Computed values

Ti5Nb (Cm), (010) surface, 8.5 Å film by GGA-PBE -> electronic density of states near the Fermi level (within about 0.2 eV) 1.440 states/eV per atom
AlIr, thin (110)-oriented layer, roughly 11 Å in thickness, outermost Al sites occupied by Zr by GGA-PBEsol -> electronic density of states near the Fermi level (within about 0.2 eV) 0.485 states/eV per atom
CuO2Sn (P4mm), 2D form, 1-layer by PBE+D3(BJ) (remark: doubtful) -> electronic density of states near the Fermi level (within about 0.2 eV) 0.255 states/eV per atom
Mo2Nb(100) (Fmmm), thickness t = 6.4 Å by GGA-PBEsol (remark: doubtful: the cells may differ in a second way, such as a distortion that only some of them made, so their differences needn't come from the stated change) -> electronic density of states near the Fermi level (within about 0.2 eV) 1.425 states/eV per atom
NbWCN (P3m1) by GGA-PBE -> electronic density of states near the Fermi level (within about 0.2 eV) 0.136 states/eV per atom
alpha-Zr(0001), thickness t = 7.8 Å by GGA-PBE -> electronic density of states near the Fermi level (within about 0.2 eV) 1.762 states/eV per atom
marcasite FeTe2(010) (Pnnm), thickness t = 18.5 Å by r²SCAN (remark: doubtful) -> electronic density of states near the Fermi level (within about 0.2 eV) 0.319 states/eV per atom
ZrGe (Pnma), (100) surface, 3.5 Å film by LDA -> electronic density of states near the Fermi level (within about 0.2 eV) 0.824 states/eV per atom
C4Ti2WZr(11-20) (R-3m), thickness t = 4.7 Å by GGA-PBEsol -> electronic density of states near the Fermi level (within about 0.2 eV) 0.527 states/eV per atom
rock-salt BiY (Fm-3m) by r²SCAN -> electronic density of states near the Fermi level (within about 0.2 eV) 0.118 states/eV per atom
vacancy-ordered double perovskite Cl6Cs2W(110), thickness t = 14.3 Å by r²SCAN -> electronic density of states near the Fermi level (within about 0.2 eV) 1.540 states/eV per atom
AlB2-type B2Zr(11-20) (P6/mmm), thickness t = 6.3 Å by LDA (remark: doubtful: the k-mesh, or the interpolation on it, may be too coarse) -> electronic density of states near the Fermi level (within about 0.2 eV) 0.397 states/eV per atom
BLaNNi(001) (P4/nmm), thickness t = 22.1 Å by LDA -> electronic density of states near the Fermi level (within about 0.2 eV) 0.478 states/eV per atom
ordered Hf0.5Ti0.5N(110) (P4/mmm), thickness t = 8.8 Å by GGA-PBE -> electronic density of states near the Fermi level (within about 0.2 eV) 0.518 states/eV per atom
Si6Ta2Ti(001) (C222), thickness t = 13.2 Å by GGA-PBE -> electronic density of states near the Fermi level (within about 0.2 eV) 0.604 states/eV per atom
HfSe2Te2Zr (Pm), 2D form, 1-layer by GGA-PBE (remark: doubtful: the k-mesh, or the interpolation on it, may be too coarse) -> electronic density of states near the Fermi level (within about 0.2 eV) 0.201 states/eV per atom